First-principles data

1. GdTb(PO4)2 (I-4m2): r2SCAN enthalpy of formation -3.28 eV/atom